DFT results

With r²SCAN, we obtain for brittle cleavage parallel to the (111) crystallographic plane of magnesium aluminum oxide (MgAl2O4) [Fd-3m] (spinel-type structure, cleavage between layers 0.58 Å apart, outermost species Mg on one fracture surface and Al on the opposite one) (remark: on a k-mesh that may miss the band edges) a theoretical band gap (at a rigid opening of 1.4 Å) of 0.39 eV, a theoretical band gap (at a rigid opening of 1.9 Å) of 0.00 eV, a theoretical band gap (at a rigid opening of 2.6 Å) of 0.00 eV and a theoretical band gap (at a rigid opening of 3.6 Å) of 0.00 eV. Calculations on Si [P63/mmc] (hexagonal-diamond structure, in tension along [0001], other stresses relaxed) with HSE06 on r²SCAN geometries (remark: on a coarse k-mesh that may miss the band edges) yield a band gap (at r2SCAN's highest stress) of 0.00 eV.